DFT results

r2SCAN+rVV10 run on trigonal ErDyCs₂Se₄ (P3̄m1) finished: closest Er–Se contact distance = 2.86 Å, closest Dy–Se contact distance = 2.87 Å, closest Cs–Se contact distance = 3.55 Å
r²SCAN run on tetragonal PtPd₃Y₂Si₄ (P4̄m2) finished: closest Pd–Si contact distance = 2.40 Å, closest Pt–Si contact distance = 2.46 Å, closest Y–Si contact distance = 3.16 Å
r²SCAN run on tetragonal Zr₂HfMgN (P4/mmm) finished: closest Hf–N contact distance = 2.20 Å, closest Zr–N contact distance = 2.28 Å, closest Mg–Zr contact distance = 3.16 Å
r2SCAN+U+rVV10 run on NaCaTiCl6 (C2/c) finished: closest Ti–Cl contact distance = 2.43 Å, closest Ca–Cl contact distance = 2.70 Å, closest Na–Cl contact distance = 2.79 Å
r²SCAN run on trigonal GaRh₃Hf₂ (P3̄m1) finished: closest Rh–Ga contact distance = 2.66 Å, closest Hf–Rh contact distance = 2.67 Å
r²SCAN run on tetragonal Ru₂HoSi₂ (I4/mmm) finished: closest Ru–Si contact distance = 2.36 Å, closest Ho–Ru contact distance = 3.15 Å
r²SCAN run on tetragonal Zn₅NiTi₄ (P4/mmm) finished: closest Ni–Zn contact distance = 2.47 Å, closest Ti–Zn contact distance = 2.76 Å
r2SCAN+U run on triclinic MgCr₂O₁₀P₂ (P1) finished: closest P–O contact distance = 1.52 Å, closest Cr–O contact distance = 1.72 Å, closest Mg–O contact distance = 1.96 Å